When the ZnTe(110)–Cr interface is calculated with r2SCAN, the interface energy is 1.96 J/m².

We ran r2SCAN on the ZnSe(110)–Hf interface and found that its interface energy is -0.237 J/m².

We ran r2SCAN on the InGaP2(110)–Sm interface and found that its interface energy is -3.25 J/m².

When the Si(111)–Sn interface is calculated with r2SCAN, the interface energy is 0.486 J/m².

When the Ga2AsP(001)–Sn interface is calculated with r2SCAN, the interface energy is 0.403 J/m².

We ran r2SCAN on the ZnS(001)–TiGe2 interface and found that its interface energy is 0.597 J/m².

When the CdS(0001)–Y3Si5 interface is calculated with r2SCAN, the interface energy is -1.61 J/m².

When the Cd2SeTe(110)–Ta interface is calculated with r2SCAN, the interface energy is 0.674 J/m².

When Pd2Ge on GaSb(001) is calculated with r2SCAN, the interface energy is 0.552 J/m².

We ran r2SCAN on the In2AsP(110)–Ag interface and found that its interface energy is 0.746 J/m².

We ran r2SCAN on Ga on ZnTe(001) and found that its interface energy is 0.455 J/m².

When the BeTe(110)–Pb interface is calculated with r2SCAN, the interface energy is 0.218 J/m².

When the ZnSe(001)–Ti interface is calculated with r2SCAN, the interface energy is -0.444 J/m².

When the CdTe(001)–NiSi2 interface is calculated with r2SCAN, the interface energy is 1.07 J/m².

We ran r2SCAN on TaC on GaAs(110) and found that its interface energy is 1.19 J/m².

When the In2AsP(110)–Tb interface is calculated with r2SCAN, the interface energy is -3.45 J/m².

When NiSi2 on SiGe(001) is calculated with r2SCAN, the interface energy is 0.904 J/m².

When the In2AsP(110)–Sn interface is calculated with r2SCAN, the interface energy is 0.377 J/m².

We ran r2SCAN on Sb on SiGe(001) and found that its interface energy is 0.626 J/m².

When the Si(100)–HfSi2 interface, with As segregated at the interface is calculated with r2SCAN, the interface energy is 1.00 J/m².

When the AlGaAs2(110)–Pb interface is calculated with r2SCAN, the interface energy is 0.622 J/m².

We ran r2SCAN on the ZnSe(110)–Ta interface and found that its interface energy is 0.145 J/m².

When the Ga2AsP(001)–YAs interface is calculated with r2SCAN, the interface energy is 1.08 J/m².

When CaGe on Ge(110) is calculated with r2SCAN, the interface energy is 0.499 J/m².

When Ru on In2AsP(110) is calculated with r2SCAN, the interface energy is 0.923 J/m².

When the Ge(110)–LaSi interface is calculated with r2SCAN, the interface energy is -0.886 J/m².

We ran r2SCAN on the InAs(110)–Li interface and found that its interface energy is -3.14 J/m².

We ran r2SCAN on the AlGaAs2(110)–ScAs interface and found that its interface energy is 0.734 J/m².

When the Si(100)–Y3Si5 interface is calculated with r2SCAN, the interface energy is 1.09 J/m².

When Ti on InGaAs2(001) is calculated with r2SCAN, the interface energy is -0.894 J/m².

When the Si(100)–PdGe interface is calculated with r2SCAN, the interface energy is 0.534 J/m².

When the InAs(110)–Ga interface is calculated with r2SCAN, the interface energy is 0.535 J/m².